DFT results

ωB97M-V/SMD//B3LYP-D4 gives the intermediate in the aqueous cleavage of the Si-P bond of Si(OH)3-PH2 (a cluster model of phosphorus-doped silicon) by HF (3 further explicit waters, etchant at 1 mol/L, associative path; at this point: adduct) a WBI of the Si–P bond to the leaving group of 0.86, an IAO atomic charge at the Si centre of 1.66 e, an IAO charge on the leaving P of -0.24 e and a WBI(Si–F, new bond) of 0.46.

ωB97M-V/SMD//B3LYP-D4 predicts that the second transition state in the aqueous oxidation of the Si-P bond of Si(OH)3-PH2 (a cluster model of phosphorus-doped silicon) by HO2⁻ (3 further explicit waters, etchant at 1 mol/L, multistep oxidation; at this point: Si-P breaks) has a WBI of the Si–P bond to the leaving group of 0.29, an IAO atomic charge at the Si centre of 1.83 e and an IAO charge on the leaving P of -0.63 e.